Calculated properties

We ran GGA-PBEsol on ZnCdAs2O7 (space group P1, no. 1) (remark: doubtful: the cell and its end members may not have kept one structure) and found that its energy of mixing ΔE_mix (reference states: Zn2As2O7 and Cd2As2O7, both in space group P-1) is -3.127 meV atom⁻¹.

We ran mTASK on La2Pd3Zn6 (space group P-62m) and found that its D(E) averaged from about 0.4 eV below to about 0.4 eV above E_F is 0.421 states/eV per atom.

We ran rVV10 on a freestanding sheet of SbSeCl (space group C2/m, no. 12) (2 layers thick) and found that its hole effective mass (harmonic mean over directions) is 0.764 m_0.

When the Mg-Sc-Zr compound MgScZr (space group I4mm, no. 107) is calculated with GGA-PBEsol, the D(E) averaged from about 0.2 eV below to about 0.2 eV above E_F is 0.796 states/eV per atom, the Fermi-surface average of v_F is 2.785 10⁵ m/s, the polycrystalline shear modulus in the Voigt-Reuss-Hill approximation is 33.55 GPa, the Young's modulus (Voigt–Reuss–Hill average) is 85.10 GPa, the stiffness matrix element C11 is 108.4 GPa and the stiffness matrix element C12 is 31.53 GPa.

We ran r2SCAN+rVV10 on the (101) facet of Cr-Pt compound CrPt5 (space group P4/mmm, no. 123) (film thickness 10.6 Å) (remark: doubtful: it includes the strain energy of another functional's geometry) and found that its surface formation energy is 2.37 J/m².

When the (100) facet of manganese silver selenide (MnAg3Se4) (space group I-42m, no. 121) (film thickness 11.7 Å) is calculated with r²SCAN, the work function Φ is 5.77 eV.

We ran r²SCAN on InGa4P2As3 (space group I-4m2, no. 119) and found that its heat of formation is -0.44 eV/atom.

We ran vdW-DF3-opt2 on a sheet of TaPdTe2 (space group P21/c) (2 layers) (remark: doubtful) and found that its D(E) averaged from about 0.2 eV below to about 0.2 eV above E_F is 0.463 states/eV per atom.